| crystal | space group | theory | mean atomic volume [Å³ per atom] |
|---|---|---|---|
| Cu2HgGeTe2Se2 | C2 | HSE06 | 26.1 |